Computed values

| crystal | system | functional | remark | result |
|---|---|---|---|---|
| H_O (one H on an O site) in amorphous In-Ga-Zn oxide with In:Ga:Zn = 1:3:2 | sample of 24 electron-trapping sites, Fermi energy at the conduction band edge | HISS | a learned potential made the glass; not checked against measurements | share of sites whose stable charge is -1 54 %; share of sites whose stable charge is +1 46 % |
| hydrogen abstraction from CH<sub>3</sub>CH<sub>2</sub>OH* by acac*, yielding CH<sub>3</sub>CH<sub>2</sub>O* and Hacac*, on Ru(0001) | Hacac: acetylacetone (enol), acac: acetylacetonate | r²SCAN+rVV10//rev-vdW-DF2 | the same calculation in rev-vdW-DF2 missed its lab check | activation barrier from the separately adsorbed reactants 0.15 eV |